ordered Hf0.25Ti0.75 in P63/mmc, hexagonal
functional: r2SCAN
states at the Fermi level: 0.88 per eV per atom

Sc2Ni2Au in P4/mbm, tetragonal
functional: r2SCAN
states at the Fermi level: 0.72 per eV per atom

Sr2NiPd3Ge4 in P-4m2
functional: r2SCAN
states at the Fermi level: 0.49 per eV per atom

SrPd3P in P4/nmm
functional: r2SCAN
states at the Fermi level: 0.46 per eV per atom

Mg4PdAg2Au in R-3m, rhombohedral
functional: r2SCAN
states at the Fermi level: 0.26 per eV per atom

Rh2Al8Ge in C2/m, monoclinic
functional: r2SCAN
states at the Fermi level: 0.25 per eV per atom

DyNi4Au in F-43m, cubic
functional: r2SCAN
states at the Fermi level: 0.82 per eV per atom

Y6Rh5Ga in Immm, orthorhombic
functional: r2SCAN
states at the Fermi level: 0.49 per eV per atom

Sr4LaY3Te8 in R-3m, rhombohedral
functional: r²SCAN+rVV10
states at the Fermi level: 0.43 per eV per atom

NiIr2Pt in I-4m2, tetragonal
functional: r2SCAN
states at the Fermi level: 0.79 per eV per atom

CuMnGaTe4 in P4122, tetragonal
functional: r²SCAN+rVV10
states at the Fermi level: 0.24 per eV per atom

MgIrIn2 in Cmcm, orthorhombic
functional: r2SCAN
states at the Fermi level: 0.34 per eV per atom

NaCu2HgCl6 in C2/c, monoclinic
functional: r²SCAN+U+rVV10
states at the Fermi level: 0.23 per eV per atom

Y8SbP3Te4 in R-3m, rhombohedral
functional: r²SCAN+rVV10
states at the Fermi level: 0.35 per eV per atom

HfAu2Zn in Fm-3m, cubic
functional: r2SCAN
states at the Fermi level: 0.38 per eV per atom

PdPt2As in Cmcm
functional: r2SCAN
states at the Fermi level: 0.33 per eV per atom